Simulation summary

formula  space group  functional  shear modulus [GPa]  Young's modulus [GPa]
monoclinic GeSiTe3  P21/c  r²SCAN+rVV10  8  19
orthorhombic Bi2SnAu3  Cmcm  r²SCAN+rVV10  20  57
Heusler AlNbRu2  -  r2SCAN  135  343
monoclinic Ni4Mn3Zr2  C2/m  r2SCAN  56  147